formula  system  theory  remark  result
bare W(110)  tricarbonyl(trimethylenemethane)ruthenium adsorbed on a full inhibitor layer of ethanol (bound by EtOH → C2H5O* + ½ H2; 6.7 per nm²), less one molecule per cell,, 1.48 nm² cell  r²SCAN+rVV10  it binds more strongly between the inhibitors; the reference layer relaxed to a lower form  closest O···H contact, O of the molecule to H of an inhibitor 2.59 Å; vertical distance of the precursor's Ru above the undisturbed layer's highest heavy atom 2.9 Å; Q_Bader(adsorbate) -0.02 e
bare ruthenium(0001)  RuO4 adsorbed on a full inhibitor layer of butylphosphonic acid (bound by BuPO3H2 → PC4H10O3* + ½ H2; 5.7 per nm²), less one molecule per cell,, lateral cell area: 1.57 nm²  r²SCAN+rVV10  it binds more strongly between the inhibitors; the adsorbed precursor is ionized, so this holds only at about one per cell; the reference layer relaxed to a lower form  closest O···H contact, O of the molecule to H of an inhibitor 2.32 Å; vertical distance of the precursor's Ru above the undisturbed layer's highest heavy atom -0.3 Å; Q_Bader(adsorbate) -0.65 e
bare Mo(110)  Mo(CO)6 adsorbed on a full inhibitor layer of 1-hexyne (bound by BuCCH → C6H9* + ½ H2; 5.9 per nm²), 1.54 nm² cell  r²SCAN+rVV10  -  closest O···H contact, O of the molecule to H of an inhibitor 2.66 Å; vertical distance of the precursor's Mo above the undisturbed layer's highest heavy atom 3.6 Å; Q_Bader(adsorbate) -0.02 e
bare copper(111)  RuO4 adsorbed on a full inhibitor layer of methanethiol (bound by MeSH → CH3S* + ½ H2; 6.1 per nm²), lateral cell area: 1.48 nm²  r²SCAN+rVV10  the adsorbed precursor is ionized, so this holds only at about one per cell  closest O···H contact, O of the molecule to H of an inhibitor 2.40 Å; vertical distance of the precursor's Ru above the undisturbed layer's highest heavy atom 2.3 Å; Q_Bader(adsorbate) -0.58 e
a-SiO2 slab with 4.1 surface OH per nm²  tricarbonyl(trimethylenemethane)ruthenium adsorbed on a full inhibitor layer of butylphosphonic acid (bound by BuPO3H2 + OH* → PC4H10O3* + H2O; 3.4 per nm²), less one molecule per cell,, lateral cell area: 1.45 nm²  r²SCAN+rVV10  one patch of a glass that a learned potential made; the slab has a lower form  closest O···H contact, O of the molecule to H of an inhibitor 2.55 Å; vertical distance of the precursor's Ru above the undisturbed layer's highest heavy atom -2.1 Å; Q_Bader(adsorbate) 0.00 e
Ru(0001) surface covered by disordered RuO2 with 3.8 OH/nm² (Ru native-oxide model)  tricarbonyl(trimethylenemethane)ruthenium adsorbed on a full inhibitor layer of bis(dimethylamino)dimethylsilane (bound by SiMe2(NMe2)2 + H* → SiC4H12N* + C2H7N; 1.9 per nm²), lateral cell area: 1.57 nm²  r²SCAN+rVV10  one patch of a glass that a learned potential made  closest O···H contact, O of the molecule to H of an inhibitor 2.45 Å; vertical distance of the precursor's Ru above the undisturbed layer's highest heavy atom 1.9 Å; Q_Bader(adsorbate) 0.00 e
TiN(100) (clean surface)  RuO4 adsorbed on a full inhibitor layer of benzotriazole (bound by benzotriazole → C6H4N3* + ½ H2; 5.0 per nm²), lateral cell area: 1.78 nm²  r²SCAN+rVV10  it binds more strongly between the inhibitors; the adsorbed precursor is ionized, so this holds only at about one per cell  closest O···H contact, O of the molecule to H of an inhibitor 2.50 Å; vertical distance of the precursor's Ru above the undisturbed layer's highest heavy atom 2.6 Å; Q_Bader(adsorbate) -0.46 e